unsupported 6-cation-layer (001) slab cleaved from ferroelectric o-Hf0.5Zr0.5O2 (Pca21), polar axis c, Hf and Zr in alternate planes, with 1 × (O replaced by N on the positive face and H⁺ added on the negative face) per 26 Å² cell / r²SCAN+rVV10 (remark: not checked against measurements; sensitive to the arrangement of H) / vacuum level at the polarization's positive face minus that at its negative face: 1.36 eV
6-cation-layer free-standing (0001) slab of hexagonal wurtzite GaN (P63mc), 2×2 slab, positive and negative faces covered with NH2⁻ and H⁺, respectively, at 1 per 35 Å² each / r²SCAN on r²SCAN+rVV10 geometries (remark: not checked against measurements; unsure, as the film's gap is nearly or fully closed in r2SCAN+rVV10; without spin, though a triplet is lower in r2SCAN+rVV10; it may have no barrier to the lower form; sensitive to the arrangement of H; only metastable) / vacuum level at the polarization's positive face minus that at its negative face: -2.57 eV
unsupported 6-cation-layer (001) slab cleaved from ferroelectric o-ZrO2 (Pca21), 1 HCl added per 27 Å² cell on each of the two surfaces, polar c axis, (+) and (−) faces those of the as-cut slab / r²SCAN on r²SCAN+rVV10 geometries (remark: not checked against measurements; the film left that phase as it relaxed, and what it became depends on the search; sensitive to the arrangement of H) / vacuum level at the polarization's positive face minus that at its negative face: 0.85 eV
6-cation-layer free-standing (0001) slab of hexagonal wurtzite ZnO (P63mc), 2×2 slab, positive and negative faces covered with OH⁻ and H⁺, respectively, at 2 per 36 Å² each / r²SCAN on r²SCAN+rVV10 geometries (remark: not checked against measurements; sensitive to the arrangement of H) / vacuum level at the polarization's positive face minus that at its negative face: -0.53 eV